ωB97X-D3(BJ) run on gaseous InH2(SMe)⁺, doublet, cation of: dihydrido(methanethiolato)indium finished: In-H distance (center to ligand) = 1.672 Å, In-S distance = 2.635 Å, H-In-H angle = 155 degrees, smallest H-In-S angle = 101 degrees, largest H-In-S angle = 104 degrees
ωB97X-D3(BJ) run on gaseous InH2(NMe2)⁻, doublet, anion of: (dimethylamido)dihydridoindium finished: In-H distance (center to ligand) = 1.786 Å, In-N distance = 2.134 Å, H-In-H angle = 115 degrees, H-In-N angle = 105 degrees
PBE0-D3(BJ) run on gaseous InHCl2 finished: In-H distance (centre to ligand) = 1.695 Å, In-Cl distance (centre to ligand) = 2.314 Å, intrinsic atomic orbital charge on the central In = 0.91 e, Bader charge on the central In = 1.44 e
PBE0-D3(BJ) run on gaseous InH2(SiH3) finished: In-H distance (centre to ligand) = 1.731 Å, In-Si distance (centre to ligand) = 2.576 Å, intrinsic atomic orbital charge on the central In = 0.48 e, Bader charge on the central In = 0.88 e
ωB97X-D3(BJ) run on gas-phase formation of InH(CH3)2 and BH2CH3 from In(CH3)3 and BH3 via ligand exchange finished: In-H distance (new bond in the first product) = 1.74 Å, In-H Mayer bond order (new bond in the first product) = 0.93, Hirshfeld charge on the In in the first product = 0.55 e, B-C distance (new bond in the second product) = 1.56 Å, B-C Mayer bond order (new bond in the second product) = 1.16, Hirshfeld charge on the B in the second product = 0.18 e
ωB97X-D3(BJ) run on gaseous InHCl2⁻, doublet, anion of: dichlorohydridoindium finished: In-H distance = 1.777 Å, In-Cl distance (center to ligand) = 2.460 Å, Cl-In-Cl angle = 105 degrees, Cl-In-H angle = 107 degrees
ωB97X-D3(BJ) run on gaseous InH(OH)⁻, singlet, anion of: hydrido(hydroxo)indium finished: In-H distance (center to ligand) = 1.925 Å, In-O distance = 2.121 Å, H-In-O angle = 92 degrees
PBE0-D3(BJ) run on gaseous InH3(NMe3) finished: In-H distance (centre to ligand) = 1.740 Å, In-N distance (centre to ligand) = 2.382 Å, intrinsic atomic orbital charge on the central In = 0.39 e, Bader charge on the central In = 1.13 e
PBE0-D3(BJ) run on gaseous [InH2Br]2 finished: In-H distance (centre to ligand) = 1.702 Å, shortest In-Br distance (centre to ligand) = 2.698 Å, longest In-Br distance (centre to ligand) = 2.701 Å, intrinsic atomic orbital charge on the central In = 0.59 e, Bader charge on the central In = 1.22 e, distance between the two central atoms = 3.806 Å
ωB97X-D3(BJ) run on gaseous InH2⁻, singlet, anion of: indium dihydride finished: In-H distance (center to ligand) = 1.881 Å, H-In-H angle = 93 degrees
ωB97X-D3(BJ) run on gaseous InHF, name: fluorohydridoindium finished: In-H distance = 1.764 Å, In-F distance = 1.971 Å, F-In-H angle = 114 degrees
ωB97X-D3(BJ) run on gaseous InHF2⁻, doublet, anion of: difluorohydridoindium finished: In-H distance = 1.792 Å, In-F distance (center to ligand) = 2.043 Å, F-In-F angle = 103 degrees, F-In-H angle = 107 degrees